formula; case; method; remark; result
loss of F⁻ from HfFCl₂ on gas-phase electron attachment to leave neutral HfCl₂; -; B2GP-PLYP-D3(BJ)//ωB97X-D3(BJ); "not checked against measurements; spin-contaminated"; thermochemical threshold energy at 0 K 3.45 eV
gas-phase reaction HN(CH3)2 + Si(CH3)(OSiH3)3 → CH4 + Si(OSiH3)3(N(CH3)2); "second reactant: a molecular model of a methyl; surface modeled: a low-k organosilicate"; ωB97M-V//ωB97X-D3(BJ); not checked against measurements; activation enthalpy at 298 K (from separated reactants, singlet path) 169.0 kJ/mol